Calculated properties

| crystal | symmetry | system | method | remark | E_vac − E_F [eV] |
|---|---|---|---|---|---|
| tetragonal Ti2Si(100) surface | I4/mcm, No. 140 | 15.2 Å slab | GGA-PBEsol | - | 3.1 |
| trigonal CrTi2MoN4(11-20) surface | P3m1, No. 156 | 4.2 Å slab | HISS | doubtful: this k-mesh is coarse for a metal | 3.7 |
| Ni2Zr3Ge4 | C2/m | (010) surface, 4.0 Å film | r²SCAN | - | 4.3 |
| monoclinic TaSn2SSe5 | Cm, No. 8 | free-standing 2D crystal, 1 ML | r2SCAN+D3(BJ) | doubtful | 5.3 |
| cubic ScNbRuRh(110) surface | F-43m, No. 216 | 8.9 Å slab | LDA | - | 4.0 |
| As2Se3 (arsenic triselenide) | - | bromine on the selenium site (3-fold site) in a sheet, substituted fraction x = 1/27 | PBEsol+D3 | doubtful | 4.5 |
| rhombohedral PtCu6(10-11) surface | R-3m, No. 166 | 10.4 Å slab | r²SCAN | - | 4.4 |
| Rh (rhodium) | - | thin film exposing the (0001) face, approximately 13 Å thick, with Pd on the outermost Rh sites | LDA | - | 5.5 |
| tetragonal Mo2IrCo(110) surface | P4/mmm, No. 123 | 5.7 Å slab | r²SCAN | - | 4.5 |
| hexagonal Y2Fe3Al(10-10) surface | P63/mmc, No. 194 | 8.9 Å slab | GGA-PBEsol | - | 3.0 |
| tetragonal CaCuPtGe2(100) surface | I-4m2, No. 119 | 6.3 Å slab | rev-vdW-DF2 | - | 4.1 |
| Ba3Ag5 | - | thin film exposing the (110) face, ca. 9 Å thick | GGA-PBEsol | - | 2.6 |
| tetragonal Sr2Cu(101) surface | I4/mcm, No. 140 | 12.9 Å slab | HSE | - | 2.5 |
| KTl | - | thin film exposing the (11-20) face, approximately 11 Å thick, with Hg on the outermost Tl sites | HSE | doubtful: this k-mesh is coarse for a metal | 2.7 |
| orthorhombic BaCoSi2(100) surface | Pmmn, No. 59 | 5.8 Å slab | r2SCAN+rVV10 | - | 3.1 |
| tetragonal CaScSe2(110) surface | P4/mmm, No. 123 | 8.4 Å slab | HSE | - | 2.4 |
| CaSc2Pt3 | P4/mmm | (101) surface, 12.4 Å film | rev-vdW-DF2 | - | 3.7 |
| orthorhombic Pt3Au(110) surface | Pmmm, No. 47 | 9.1 Å slab | r²SCAN | - | 5.6 |
| tetragonal NbPt8(001) surface | I4/mmm, No. 139 | 7.8 Å slab | HSE | - | 5.2 |
| hexagonal Y3Ir2NiAl3(10-10) surface | P-62m, No. 189 | 12.0 Å slab | HSE | - | 3.0 |
| tetragonal Mg4Pd5Au(110) surface | P4/mmm, No. 123 | 9.1 Å slab | r²SCAN | - | 4.2 |
| tetragonal V2In(110) surface | I4/mmm, No. 139 | 11.2 Å slab | GGA-PBEsol | - | 4.6 |
| monoclinic TiTa2Ge3Si3(001) surface | C2, No. 5 | 13.3 Å slab | r²SCAN | - | 4.3 |
| USiS | P4/nmm | (100) surface, 5.6 Å film | r²SCAN | doubtful | 3.8 |
| cubic MgNbOsGa(110) surface | F-43m, No. 216 | 6.6 Å slab | HSE | - | 4.1 |
| cubic Ag3ZnIn8(111) surface | Pm-3m, No. 221 | 7.5 Å slab | TASK | - | 3.8 |
| monoclinic Sc5Co2(001) surface | C2/c, No. 15 | 6.3 Å slab | r2SCAN+rVV10 | - | 3.4 |
| tetragonal WMoCr(100) surface | P4/nmm, No. 129 | 7.6 Å slab | LDA | - | 4.3 |
| orthorhombic Ir3Ni(110) surface | Pmmm, No. 47 | 4.4 Å slab | r²SCAN | - | 5.4 |
| orthorhombic TaNi5(100) surface | Cmmm, No. 65 | 3.6 Å slab | r²SCAN | - | 4.7 |